[optB88-vdW//r²SCAN+rVV10] Cu(111) (clean surface), reaction nPrCOOH → C4H7O2* + H* (by C-H scission; nPrCOOH = butanoic acid), slab cell with a surface area of 0.88 nm² (remark: not checked against measurements): reaction energy to the adsorbed products relative to the separated reactants (annealed surface) = 0.12 eV